Formula	Space group	System	Method	Remark	Result
PdKCsCl4	Pmmm	(001)-plane biaxial strain: +3%, cell clamped out of plane	LDA	-	computed smallest direct gap 1.567 eV
Li3H3I2ClBr3	Cm	-	r2SCAN	-	minimum distance from Br to its nearest neighbors 2.419 Å; maximum first-shell bond length around bromine 2.763 Å
Zn3Cd3S4Se2	P3m1	-	Stillinger-Weber (force field)	without LO-TO splitting	highest Γ-point phonon frequency 442 cm-1
H2InF5	P1	-	r²SCAN+D3(BJ)	-	enthalpy of formation -2.19 eV per atom